Q: What does r²SCAN+rVV10 give for Cu1 In1 S1 Te1 (Cc) (at 300 K)?
A: The wavenumber below which vibrational modes carry 50% of the heat current is 32 cm^-1 and the wavenumber below which vibrational modes carry 90% of the heat current is 61 cm^-1.